Calculated properties

an O vacancy with added N near the interface of amorphous Al2O3 on amorphous InGaZn4O7 (5.2 Å into the amorphous Al2O3 from interface 1) was studied in TASK (remark: one site in one model; a metastable level in HSE06; the same calculation in HSE06 missed its lab check), where its thermodynamic transition level ε(+1/0) relative to the valence band maximum of amorphous InGaZn4O7 equals 0.95 eV and its thermodynamic transition level ε(0/-1) relative to the valence band maximum of amorphous InGaZn4O7 equals 1.20 eV.
V_O defect in the interface region of a-HfO2 on a-InGaZn4O7 (within non-crystalline InGaZn4O7, 0.6 Å from interface no. 1) was studied in DFT-r2SCAN (remark: one site in one model; one charge is only metastable; the glass itself may hold the carrier; the same calculation in HSE06 missed its lab check), where its thermodynamic transition level ε(+1/0) relative to the valence band maximum of amorphous InGaZn4O7 equals 1.64 eV.